Computed values

Ba8Cu3Ag3Zn2 (space group P1)
functional: HSEsol
electronic density of states near the Fermi level (within about 0.4 eV): 0.636 states/eV per atom

Ta2NbW8 (space group C2/m), under 1.5 GPa
functional: PBEsol
electronic density of states near the Fermi level (within about 0.4 eV): 0.420 states/eV per atom

CoPdB2 (space group P21/c), [010] axis strained uniaxially by -2%
functional: PBEsol
electronic density of states near the Fermi level (within about 0.4 eV): 0.444 states/eV per atom
E_strain: 2.333 meV/atom
uniaxial stress σ (positive in tension): -4.433 GPa

Ca3Cu7MgZn (space group R3m)
functional: vdW-DF3-opt1
electronic density of states near the Fermi level (within about 0.4 eV): 0.481 states/eV per atom

Rh6PdCu (space group C2/m), C2/m ordering, 50% unlike pairs
functional: HSE06
electronic density of states near the Fermi level (within about 0.4 eV): 0.901 states/eV per atom

BaAu2 (space group Cmmm)
functional: SOGGA
electronic density of states near the Fermi level (within about 0.4 eV): 0.393 states/eV per atom

Sn3Hf3C4Ge2 (space group Pmm2)
functional: PBEsol
electronic density of states near the Fermi level (within about 0.4 eV): 0.288 states/eV per atom

Nb4CoPt3Al4 (space group Pm)
functional: vdW-DF2
electronic density of states near the Fermi level (within about 0.4 eV): 0.641 states/eV per atom